Simulation summary

formula & case & method & result \\
\hline
CH2C(C)CC(CH)CH on Ru(10-15) & - & rev-vdW-DF2 & net atoms-in-molecules (AIM) charge of the adsorbate -1.58 e; ΔΦ upon adsorption (1 adsorbate per 1.35 nm²) -0.25 eV; highest harmonic vibrational frequency of the adsorbate 3055 1/cm \\
Ru(EtCp)2 adsorbed on Mo(110), with half a layer of O in threefold hollows (2×1) & coverage 0.89 per nm², intact & r2SCAN+rVV10 & net QTAIM charge of the adsorbate 0.09 e; Δφ upon adsorption -0.85 eV \\